Al₄GaP₂As₃ (Cm) was studied in PET-OMAD-S+D3(BJ) (machine-learned potential), where its longitudinal wave speed cL in a polycrystal equals 5.972 km/s, its transverse wave speed cT in a polycrystalline solid equals 3.267 km/s and its elastic Debye temperature θD equals 391.7 K. Within r2SCAN, W₂Si₁₄GeC₁₅ (Cm) is found to have a cell parameter a of 11.05 Å, a b of 6.243 Å and a c lattice constant of 11.74 Å. Within PBEsol, Ag₉Cu (C2/m) is found to have a V/N of 16.2 Å3/atom. Nb₂ZnAl₃ (P6₃/mmc) was studied in PBEsol, where its V/N equals 15.2 Å3/atom. BiTeSe₄ (P1̄) was studied in rVV10, where its V/N equals 28.8 Å3/atom. Within PET-OMat-S (machine-learned potential), YScSe2 (R3m) is found to have a lowest optical phonon frequency at Γ (imaginary shown as negative) of 136.5 cm^-1. The (100) facet of Ti₂CoIn (C2/m) (12.3 Å film) was studied in r2SCAN, where its E_surf equals 1.73 J m⁻². KInAs (P-1) was studied in BEEF-vdW, where its me* equals 0.17 mₑ.